Calculated properties

Crystal; Space group; Method; λ⟨ω²⟩ [meV²]; Logarithmic average phonon frequency ω_log in r2SCAN [meV]
RaAu; Pnma; DFT-r2SCAN; 11; 5.5